Computed values

Crystal & Symmetry & Case & Method & Remark & Result \\
\hline
CoSi2 & Fm-3m & Si on Co's site paired with one Co vacancy & r2SCAN & this method missed its lab check on diffusion in compounds & diffusion barrier 2.16 eV; Q (formation plus migration), stoichiometric crystal at 300 °C 3.74 eV \\
gaseous CCl3O & - & name: trichloromethoxy radical & ωB97X-D3(BJ) & - & least positive chlorine partial atomic charge (Hirshfeld) -0.02 e; max. Hirshfeld charge on one Cl atom 0.04 e; net Hirshfeld charge on the C atom 0.08 e; net Hirshfeld charge on the O atom -0.09 e; least positive Hirshfeld spin population of any chlorine atom 0.02; maximum Hirshfeld spin population ρ$_s$(Cl) 0.19 \\
amorphous Al2O3 with 7.2 OH per nm² & - & reaction C3H7Cl2OSi* + H* → C3H8Cl2OSi at a full inhibitor layer of trichloro(propyl)silane (bound by Si(nPr)Cl3 + H* → SiC3H7Cl2* + HCl; 2.7 per nm²), 1.11 nm² cell & transition-state theory on rev-vdW-DF2//r2SCAN+rVV10 & r2SCAN+rVV10 missed its lab check on layers' densities and losses; one patch of a glass that a learned potential made; the loss may only thin the layer; the slab has a lower form & log10(r$_{net}$ / s⁻¹) per site at 150 °C, competing reactions neglected 1.4; log10(r$_{net}$ / s⁻¹) per site at 250 °C, competing reactions neglected 4.6; log10(r$_{net}$ / s⁻¹) per site at 350 °C, competing reactions neglected 6.8; log10(r$_{net}$ / s⁻¹) per site at 450 °C, competing reactions neglected 8.1 \\
W (110), bare & - & reaction Hf(NMe2)4 → C8H23HfN4* + H* (by C-H scission; Hf(NMe2)4 = tetrakis(dimethylamido)hafnium) at a full inhibitor layer of ethanethiol (bound by EtSH → C2H5S* + ½ H2; 6.1 per nm²), less one molecule per cell,, 1.48 nm² slab cell, gas phase at 10 Pa & transition-state theory on r2SCAN+rVV10 & not checked against measurements; assumes that the H is carried off; the inhibitors move aside, over an unknown barrier; with estimated vibrations & log10(r$_{net}$ / s⁻¹) per site at 150 °C, competing reactions neglected -8.9; log10(r$_{net}$ / s⁻¹) per site at 250 °C, competing reactions neglected -8.5; log10(r$_{net}$ / s⁻¹) per site at 350 °C, competing reactions neglected -8.2 \\